When a neutral Ti atom interacting with a neutral Cr atom in vacuum (lowest electronic state found, spin-unrestricted) is calculated with scalar-relativistic CCSD(T) (remark: unlike r2SCAN's), the net number of unpaired spins (1.3 Å apart) is 0.00.
We ran B3LYP-D4/C-PCM on the first transition state in the aqueous cleavage of the Si-N bond of SiF3-NHSiH3 (a cluster model of silicon nitride) by HF2⁻ with NH4⁺ (3 further explicit waters, etchant at 1 mol/L, its parts already together, associative path; at this point: Si-F forms) (remark: the vibrations don't confirm a saddle) and found that its Si-N distance (bond to the leaving group) is 1.662 Å, its magnitude of the imaginary frequency is 29 cm-1, its Si-F distance (forming bond) is 3.260 Å and its angle between the forming bond and the bond to the leaving group is 61 degrees.
When an O atom (bonded to 1 In and 2 Ga at 1.84 to 2.15 Å) in a-InGaZnO₄ (cooling rate 3 K/ps) (defect-free, quenched sample 2) is calculated with r2SCAN with semicore states (remark: such values missed their lab check; a learned potential made the glass), the quadrupole coupling C_Q of ¹⁷O is 5.10 MHz.
We ran harmonic transition-state theory on r2SCAN+rVV10//rev-vdW-DF2 on the reaction CNH* → NH* + C* on Ru(0001) (remark: the same calculation in rev-vdW-DF2 missed its lab check on barriers) and found that its log10 of the forward rate constant in s⁻¹ (200 °C) is 2.8, its log10 of the forward rate constant in s⁻¹ (300 °C) is 4.5, its log10 of the forward rate constant in s⁻¹ (400 °C) is 5.7 and its log10 of the backward rate constant in s⁻¹ (300 °C, per site at unit coverages) is -4.8.
We ran r2SCAN ΔSCF on r2SCAN+rVV10 geometries on a C atom (in C3H9OSi; bonded to 3 H and Si; one of 2 alike) of reacted SiMe3(OMe) (split into C3H9OSi (on Al and O) and CH3 (on Al)) on bare α-Al2O3(0001) (coverage 0.73 per nm²) (remark: not checked against measurements; other products may be lower) and found that its core-level C 1s binding-energy shift (relative to C bonded to 3 H and Si in gaseous SiMe3(OMe)) is -0.36 eV, its initial-state part of the C 1s shift (relative to C bonded to 3 H and Si in gaseous SiMe3(OMe)) is 0.58 eV and its final-state (screening) part of the C 1s shift (relative to C bonded to 3 H and Si in gaseous SiMe3(OMe)) is -0.94 eV.
We ran r2SCAN+rVV10 on polar o-Hf₀.₅Zr₀.₅O₂ co-doped with cation-site Y (3.12%) and anion-site H (1.56%) (stress-free, one quasi-random Zr16Hf15YO63H cell, single domain, axis 1 the long one and 3 along the polarization as counted from fluorite) (remark: not checked against measurements) and found that its piezoelectric constant d33 is -2.4 pm/V, its piezoelectric constant d31 is -2.2 pm/V, its piezoelectric constant d32 is -2.5 pm/V, its piezoelectric constant d15 is -2.4 pm/V, its piezoelectric constant d24 is 7.3 pm/V and its piezoelectric constant d33,f of a clamped film (along c) is -3.88 pm/V.
We ran scalar-relativistic Hartree-Fock on a neutral Ne atom interacting with a neutral In atom in vacuum (lowest electronic state found, relative to the separate atoms) (remark: not checked against measurements) and found that its interaction energy (0.5 Å apart) is 976.1 eV, its interaction energy (0.6 Å apart) is 553.1 eV, its interaction energy (0.7 Å apart) is 331.8 eV, its interaction energy (0.8 Å apart) is 209.7 eV, its interaction energy (0.9 Å apart) is 137.4 eV and its interaction energy (1 Å apart) is 89.79 eV.
When Mo(CO)6 adsorbed on a full inhibitor layer of hexafluoroacetylacetone (enol) (bound by Hhfac → C5HO2F6* + ½ H2; 2.0 per nm²) on W (110), bare (1.48 nm² cell) is calculated with transition-state theory on optB88-vdW//r2SCAN+rVV10 (remark: not checked against measurements; with estimated vibrations), the Arrhenius activation energy of molecular desorption (250 °C) is 0.83 eV, the log10 of the rate constant of molecular desorption in s⁻¹ (150 °C) is 9.6, the log10 of the rate constant of molecular desorption in s⁻¹ (250 °C) is 11.5 and the log10 of the rate constant of molecular desorption in s⁻¹ (350 °C) is 12.8.
We ran DFT-r2SCAN on t-Hf₀.₅Zr₀.₅O₂:Ca (P42/nmc) with 3.12% Ca on the cation sublattice and 1.56% charge-compensating V_O on the O sublattice (clamped to the polar phase's (001) plane at -3% biaxial strain, in its own lowest orientation, one quasi-random Zr16Hf15CaO63 cell) (remark: not checked against measurements) and found that its shortest edge of the pseudocubic cell is 4.904 Å, its middle edge of the pseudocubic cell is 5.111 Å and its longest edge of the pseudocubic cell is 5.253 Å.
We ran LAK on r2SCAN geometries on an O atom (bonded to 2 In and 2 Ga; 3.11 Å from the defect) at an O vacancy (charge 0; the missing O was bonded to 3 Ga; nearest metals Ga at 1.6 Å, Ga at 1.6 Å, Ga at 2.4 Å, Ga at 3.2 Å and Zn at 3.4 Å) in amorphous oxide with a metal composition of In:Ga:Zn = 1:2:1 (remark: such values missed their lab check; a learned potential made the glass) and found that its quadrupole coupling C_Q of ¹⁷O is -3.34 MHz.
When LaRhIn (P6̄2m) (r2SCAN structure) is calculated with LAK, the mean Fermi velocity is 3.77 ×10⁵ m/s.
We ran r2SCAN+rVV10 on a slab model of the monoclinic ZrO₂ (1̄01) surface (P21/c, free-standing, 8 cation layers) (with 3 × (O added as a peroxide) on each face per 35 Å² cell) (remark: the same calculation in HSE06 missed its lab check; the k-mesh can miss a band edge) and found that its ionisation energy (from the bulk band edge, mean of both faces) is 8.35 eV.
When the removal of one surface atom as AlI3(g) on Al(110) slab, initially bare, with I surface coverage of 6.7 atoms per square nanometre (0.90 nm² cell) is calculated with r2SCAN+rVV10 (remark: not checked against measurements; an upper bound), the removal energy (at the easiest site found, with any ligands taken from the surface) is 1.92 eV.
When F on Se's site in free-standing monolayer 2H-MoSe2 is calculated with rev-vdW-DF2 (remark: not checked against measurements), the formation energy when neutral (from F2 gas and solid Se) is -0.67 eV.
When the gas-phase reaction SnMe3(NHEt) → SnHMe3 + HN=CHMe is calculated with PBE0-D3(BJ) (remark: not checked against measurements), the activation enthalpy at 298 K (one step) is 233.3 kJ/mol and the activation entropy at 298 K and 1 bar (one step) is -15 J/(mol K).
When the band of the symmetric Si-H stretch of SiH3 bonded to Ge (2 modes per cell) at the reacting site after the step Si2H6(g) → SiH3* + SiH3* (at the two atoms of one dimer (bare Ge and bare Ge)) on (001) face of germanium (2×1 structure, rest of the surface covered with H) (2.6 nm² cell) is calculated with r2SCAN+rVV10 (remark: the product may have lower forms), the mean length of the stretching bonds is 1.485 Å and the Cartesian force constant between the bond's two atoms (along the bond) is 16.7 eV/Å².
We ran CCSD(T)//ωB97X-D3(BJ) on the gas-phase negative-ion formation process LuBr + e⁻ → Br⁻ + Lu (remark: not checked against measurements; includes a large, rough spin-orbit shift; an atom's spin-orbit lowering may be too small) and found that its thermochemical threshold energy at 0 K is 1.67 eV.
When an O DB back-bonded to one Si near SiO₂/Si(111), structure model 2 (0.7 Å into the amorphous SiO2 from interface 2) is calculated with DFT-HSE06 (remark: one site in one model), the net spin moment (charge state -1) is 0.00 μB, the length of the O atom's shortest bond, to Si (charge state -1) is 1.549 Å and the intrinsic atomic orbital (IAO) charge of the O atom (charge state -1) is -0.96 e.
We ran transition-state theory on rev-vdW-DF2//r2SCAN+rVV10 on the reaction C4H12NOSi* + H2O → C4H13NOSi + OH* at a full inhibitor layer of bis(dimethylamino)dimethylsilane (bound by SiMe2(NMe2)2 + H* → SiC4H12N* + C2H7N; 2.0 per nm²) on amorphous TiO2 with 4.1 OH per nm² (1.46 nm² cell, gas at 10 Pa) (remark: r2SCAN+rVV10 missed its lab check on layers' densities and losses; a higher saddle may lie on the way; one patch of a glass that a learned potential made; the loss may only thin the layer) and found that its log10 of the net rate per site in s⁻¹, ignoring competing reactions (150 °C) is -5.2, its log10 of the net rate per site in s⁻¹, ignoring competing reactions (250 °C) is -4.2, its log10 of the net rate per site in s⁻¹, ignoring competing reactions (350 °C) is -3.5 and its log10 of the net rate per site in s⁻¹, ignoring competing reactions (450 °C) is -3.0.
When Sc on Si's site in α-quartz SiO2 (P3221) (charge +1, spin 1, about C1 symmetry, nucleus: O with 1 Si at 1.67 Å and 1 Sc at 2.18 Å, 2.9 Å from the atom with the most spin) is calculated with DFT-HSE06 (remark: a lower, rearranged state exists), the net p spin on the atom (in its PAW sphere) is 0.677 electrons.
When the gas-phase dissociative ionization e⁻ + NbOF3 → NbOF2 + F⁺ + 2 e⁻ is calculated with r2SCAN-D4//ωB97X-D3(BJ) (remark: not checked against measurements), the thermochemical threshold energy at 0 K is 23.83 eV.
When the gas-phase dissociation Zr(OtBu)⁻ → Zr⁻ + OtBu is calculated with ωB97M-V//ωB97X-D3(BJ) (remark: not checked against measurements; an atom's spin-orbit lowering may be too small), the dissociation energy at 0 K is 4.93 eV.
When the second intermediate in the aqueous cleavage of the Ge-H bond of GeH(GeH3)(OH)-H (a cluster model of germanium) by F⁻ (3 further explicit waters, etchant at 1 mol/L, associative path; at this point: with the bond broken and a new group on the center) is calculated with B3LYP-D4/C-PCM, the Ge-H distance (bond to the leaving group) is 3.454 Å, the Ge-F distance (new bond) is 1.827 Å and the angle between the new bond and the bond to the leaving group is 89 degrees.
We ran RPBE//rev-vdW-DF2 on Al(CH3)3 adsorbed on Al/Ni-terminated NiAl(110) precovered with 7.5 Cl per nm² (0.94 nm² cell) (remark: the same calculation in rev-vdW-DF2 missed its lab check on clean surfaces) and found that its adsorption energy (negative if bound) is 0.31 eV.